Calculated properties

Q: What does HISS give for triclinic C9H11ClN2O (P-1) (pressurized to 1.5 GPa)?
A: The computed smallest direct gap is 3.874 eV.

Task: estimate the HSE06 result for trigonal CsHgGaF6 (P312).
Answer: electron effective mass 0.75 m_e

Q: What does LDA give for triclinic Sc2Si4O11 (P-1) (uniaxial strain ∥ [100]: +1.6%, transverse dimensions constant) (remark: doubtful)?
A: The hole mass (harmonic mean over directions) is 5.774 m_e.

Task: estimate the AM05 result for tetragonal MgCuZn2Se4 (I-42m).
Answer: density of states within about 0.2 eV of the Fermi level 0.643 states/eV per atom

Task: estimate the r²SCAN result for orthorhombic Ta3Co5 (Cmmm) (uniaxial strain ∥ [010]: -3.6%, transverse dimensions constant).
Answer: density of states within about 0.2 eV of the Fermi level 0.851 states/eV per atom and uniaxial stress, positive in tension -14.24 GPa

Task: estimate the r²SCAN result for tetragonal ordered Cs0.25K0.25Na0.5MgP (I4mm).
Answer: volume 25.6 Å³/atom

Q: What does PBEsol give for Ag2CrGaO4 (C2/m)?
A: The hole mass (harmonic mean over directions) is 3.394 m_e and the largest spin moment on one atom is 2.693 μB.

Q: What does HISS give for monoclinic HfZr2VN4 (C2) (spin-unpolarized)?
A: The computed band gap is 0.00 eV.

Task: estimate the PET-OMat-S (machine-learned potential) result for rhombohedral Ca3Ni8Ga (R3m) (pressurized to 5 GPa).
Answer: volume 13.9 Å³/atom

Q: What does r²SCAN give for rhombohedral ordered In0.5Ga0.5P0.5Sb0.5 (R3m) (-3% [11-20] uniaxial strain)?
A: The energy relative to the unstrained cell is 6.080 meV/atom and the uniaxial stress, positive in tension is -2.150 GPa.

Q: What does r²SCAN give for monoclinic ordered Bi2S0.5Se2.5 (C2/m) (remark: doubtful)?
A: The hole mass (harmonic mean over directions) is 0.610 m_e.

Q: What does PBEsol give for trigonal TiMoCo (P3m1) (using the WMoCo cell parameters)?
A: The magnetic moment is 0.22 μB/atom.

Task: estimate the SOGGA result for trigonal In2Al4As5P (P3m1) (remark: doubtful).
Answer: static dielectric constant 12.9

Task: estimate the AM05 result for La5Cd2Sn (I4/mcm) (remark: doubtful: it includes the strain energy of another functional's geometry).
Answer: formation energy -0.35 eV/atom

Q: What does PBEsol+DMFT give for monoclinic MnPtS4 (C2/m)?
A: The computed band gap is 0.54 eV.

Task: estimate the r²SCAN result for antifluorite Be2Si.
Answer: formation energy 0.25 eV/atom

Q: What does PBEsol give for tetragonal Hf2MoCo6Al3 (P4/mmm)?
A: The density is 9.469 g/cm³, the mean distance to the nearest neighbour is 2.547 Å, the lattice constant a is 2.984 Å, the lattice constant c is 17.48 Å and the mean distance from the Hf site to its 8 nearest neighbours is 2.617 Å.

Q: What does PBEsol give for HfMo6P4 (P-6m2) (at 1.5 GPa)?
A: The volume is 14.4 Å³/atom.

Q: What does SOGGA11-X give for orthorhombic cesium lead tribromide (Pnma) (uniaxial strain ∥ [010]: -2.4%, transverse dimensions constant)?
A: The computed smallest direct gap is 5.449 eV and the median energy of the optical transitions is 8.993 eV.

Q: What does PBEsol give for Co2PtSiGe (Amm2) (at 6 GPa)?
A: The density of states within about 0.4 eV of the Fermi level is 0.789 states/eV per atom and the largest spin moment on one atom is 0.807 μB.

Q: What does MN12-SX give for tetragonal NiCu6Al (P4/mmm)?
A: The density of states within about 0.2 eV of the Fermi level is 0.286 states/eV per atom.

Q: What does optPBE-vdW give for rhombohedral FeCoPt5 (R3m) (+1.5% [0001] uniaxial strain)?
A: The magnetic moment is 0.87 μB/atom.

Q: What does r²SCAN give for BaMgAg2Nb2O8 (P-3)?
A: The volume is 14.6 Å³/atom.

Task: estimate the PET-OMAD-S (machine-learned potential) result for orthorhombic ordered Mg0.25Cd0.25Zn0.25Hg0.25S (Pmm2).
Answer: bulk modulus 62 GPa